HfO2/SiO2 gate stack on Si(001), Si atom (bonded to 1 O at 1.69 Å and 3 Si at 2.34 to 2.54 Å; 1.3 Å from the defect's centre; 0.5 Å into the Si from the Si/SiO2 interface at the channel's lower face) at an O vacancy (charge 0; 0.2 Å into the Si from the Si/SiO2 interface at the channel's lower face) in a stack; r2SCAN ΔSCF on HSE06 geometries (remark: atoms' shifts narrowly missed their lab check; one small model of the interface; the frozen core made Si's shifts 12% too large in test molecules); Si 2p core-level shift (CLS) referenced to the same atom in the defect-free cell: -0.68 eV